DFT results

We ran r2SCAN meta-GGA on CdFePt4 in P4/mmm and found that its ΔH_f is -0.27 eV/atom.
We ran r2SCAN meta-GGA on Ba2ScGaSe5 in Cmc21 and found that its ΔH_f is -1.85 eV/atom.
When I6In6Pb11SnTe12 in Cm is calculated with r2SCAN+rVV10, the ΔH_f is -0.44 eV/atom.
We ran vdW-DF3-opt2 on GeW18S35 in P3m1 and found that its ΔH_f is -0.84 eV/atom.
We ran r2SCAN meta-GGA on BeCoP in Pnma and found that its ΔH_f is -0.41 eV/atom.
When WPd in Pmma is calculated with GGA-PBEsol, the ΔH_f is 0.02 eV/atom.
When Zr2N2Po in P42/nmc is calculated with r2SCAN meta-GGA, the ΔH_f is -1.53 eV/atom.
We ran GGA-PBEsol on Al2O3 in C2/c and found that its ΔH_f is -3.05 eV/atom. In the lab, Al2O3 (α, R-3c) shows a formation enthalpy of -1675.7 kJ/mol.